* CaPbTi₂O₆ (#99): DFT-r2SCAN formation energy -2.97 eV per atom
* NiO₂F₂ (#2), constrained to the PdO₂F₂ lattice: r2SCAN+rVV10 (remark: without LO-TO splitting) highest zone-center phonon 1420 cm⁻¹
* barium indium oxide (Ba₂In₂O₅) (#46), -1% (001) biaxial strain: DFT-r2SCAN longest distance from In to its first shell of neighbours 2.290 Å, strain normal to the (001) plane 0.844 %
* Ba₄Sb₃AsO₁₄ (#12): SevenNet-l3i5 (machine-learned potential) volume 15.0 Å³ per atom
* Sc₂SiGe (#38), shear strain of +1.12% between the [010] and [001] directions: DFT-r2SCAN mean distance to the nearest neighbour 2.639 Å, shortest distance from Ge to its first shell of neighbours 2.514 Å, longest distance from Ge to its first shell of neighbours 2.999 Å
* ZnPbAsSb (#9): DFT-r2SCAN volume 29.7 Å³ per atom
* Mg₂ZnCd₂S₅ (#44): DFT (LDA) (remark: doubtful: it includes the strain energy of another functional's geometry) formation energy -1.04 eV per atom
* MgAgGaSe₂S (#1): PET-OMat-S (machine-learned potential) formation energy -0.73 eV per atom
* h-tungstic oxide (#191): SOGGA formation energy -2.12 eV per atom; vs experimental value: WO3 (P21/c): formation enthalpy = -195.7 kcal/mol, or -2.122 eV/atom (298 K)
* TaNb₂W₃ (#38): DFT (LDA) density of states within about 0.2 eV of the Fermi level 0.667 states/eV per atom
* K₄H₂O₂BrCl (#6): SevenNet-l3i5 (machine-learned potential) shear modulus (Hill average) 5.51 GPa, Young's modulus (Hill average) 14.67 GPa, Poisson's ratio (Hill average) 0.330, longitudinal speed of sound in a polycrystal 3.155 km/s, transverse speed of sound in a polycrystal 1.588 km/s, elastic Debye temperature 185.8 K
* NiCo₂Sn₂ (#187): PBEsol+SOC (remark: not the ground state) density of states within about 0.2 eV of the Fermi level 0.847 states/eV per atom, largest spin moment on one atom 1.052 μB, largest orbital moment on one atom, in size 0.054 μB